Calculated properties

compound, system, functional, remark, bond length Cl-P [Å], height above the adsorbate-free surface's top heavy atom [Å]
bare Cu(111), "Cl atom (bonded to P; one of 3 alike) of intact adsorbed POCl3, coverage 1.14 per nm²", r2SCAN+rVV10, "at best metastable, as a reacted form is lower", 1.99, 3.3